According to HSE, Y on Al's site next to a vacancy of Al in wurtzite AlN (P63mc) (charge -2, spin 1/2, about Cs symmetry, nucleus: N with 3 Al at 1.86 Å, with the most spin) has a smallest-magnitude principal value of the ¹⁴N hyperfine tensor of -11.0 MHz, an intermediate-magnitude principal value of the ¹⁴N hyperfine tensor of -11.0 MHz, a largest-magnitude principal value of the ¹⁴N hyperfine tensor of 98.8 MHz and a part of the ¹⁴N hyperfine constant a$_{iso}$ due to core-electron spin polarization of -36.5 MHz.
According to HSE, B on Ga's site next to interstitial F in wurtzite GaN (P63mc) (charge 0, spin 1/2, about Cs symmetry, nucleus: N with 3 Ga at 1.90 to 1.92 Å and 1 F at 2.00 Å, with the most spin) has a smallest-magnitude principal value of the ¹⁴N hyperfine tensor of -5.27 MHz, an intermediate-magnitude principal value of the ¹⁴N hyperfine tensor of -5.30 MHz, a largest-magnitude principal value of the ¹⁴N hyperfine tensor of 117 MHz and a part of the ¹⁴N hyperfine constant a$_{iso}$ due to core-electron spin polarization of -41.7 MHz.
According to HSE, Al on B's site next to Be on B's site in h-BN (P63/mmc) (at the measured lattice, charge +1, spin 1, about C1 symmetry, nucleus: N with 2 B at 1.44 to 1.45 Å and 1 Be at 1.58 Å, 2.73 Å from the atom with the most spin) has a smallest-magnitude principal value of the ¹⁴N hyperfine tensor of -3.91 MHz, an intermediate-magnitude principal value of the ¹⁴N hyperfine tensor of -4.01 MHz, a largest-magnitude principal value of the ¹⁴N hyperfine tensor of 28.6 MHz and a part of the ¹⁴N hyperfine constant a$_{iso}$ due to core-electron spin polarization of -10.8 MHz.